DFT results

Q: What does r2SCAN+U give for Cu3VO5 (C2/m)?
A: The energy of formation is -1.34 eV per atom.

Task: estimate the r2SCAN meta-GGA result for Ag3AlGe2 (Cmmm).
Answer: energy of formation 0.00 eV per atom

Task: estimate the r2SCAN meta-GGA result for La3V4Fe3 (P63/mmc).
Answer: energy of formation 0.23 eV per atom

Task: estimate the r2SCAN meta-GGA result for Ba2SnMo2N4 (P1).
Answer: energy of formation -0.71 eV per atom